Calculated properties

Ge on Si's site next to interstitial H in 4H-SiC (space group P63mc) (4H polytype, charge 0, spin 1/2, on the quasi-cubic site of Si, about Cs symmetry, nucleus: H with 3 Si at 1.93 to 1.95 Å and 3 C at 2.09 to 2.12 Å, part of the defect and with the most spin) was studied in HSE06 (remark: this charge is never the stable one), where its ¹H isotropic hyperfine coupling constant equals 1062 MHz, its ¹H dipolar hyperfine coupling T (A∥ = a<sub>iso</sub> + 2T) equals -0.44 MHz, its local spin population from Voronoi analysis equals 0.487 electrons, its s-projected spin magnetization within the atom's PAW sphere equals 0.277 electrons and its p contribution to the site's PAW-sphere spin magnetisation equals 0.002 electrons.
Within DD-PBE0 on HSE06 geometries, P<sub>Si</sub>–H<sub>i</sub> in alpha-quartz SiO<sub>2</sub> (space group P3<sub>2</sub>21, no. 154) (charge +1, spin 1/2, about C1 symmetry, nucleus: H with 1 O at 0.96 Å, part of the defect, 3.22 Å from the atom with the most spin) (remark: this charge is never the stable one) is found to have a ¹H isotropic hyperfine coupling constant of -0.01 MHz, a ¹H dipolar hyperfine coupling T (A∥ = a<sub>iso</sub> + 2T) of 1.32 MHz and a local spin population from Voronoi analysis of 0.001 electrons.